Compound; Case; Theory; Remark; Shortest hydrogen-bond length from H to its acceptor (accepted from O) [Å]; Height above the adsorbate-free surface's top heavy atom [Å]
OH-terminated Si(111) (one OH per surface Si atom); "Cl atom (no bond to the surface; accepting 3 H bonds from O) of reacted ZrCl4 (split into Cl3Zr (on O) and Cl (with no bond to the surface)), adsorbed at a surface density of 0.87 × 10¹⁴ per cm²"; r²SCAN+rVV10; "an idealized termination; other products may be lower"; 1.74; 1.3